First-principles data

Task: estimate the hybrid DFT (HSE06) result for the (001) surface plane of GeO2 (germanium dioxide) in Pnma, no. 62 (d_slab = 12.2 Å).
Answer: surface energy γ 1.60 J/m2

Q: What does hybrid DFT (HSE06) give for the (11-20) surface plane of MoTaN in R3m, no. 160 (d_slab = 4.4 Å) (remark: doubtful: it includes the strain energy of another functional's geometry)?
A: The surface energy γ is 2.68 J/m2.

Task: estimate the hybrid DFT (HSE06) result for the (110) surface plane of AlNb2Ta in P4/mmm, no. 123 (d_slab = 4.8 Å) (remark: doubtful: it includes the strain energy of another functional's geometry).
Answer: surface energy γ 2.28 J/m2

Q: What does PET-OMat-S (machine-learned potential) give for the (001) surface plane of Ag8Cr in I4/mmm, no. 139 (d_slab = 4.1 Å)?
A: The surface energy γ is 0.90 J/m2.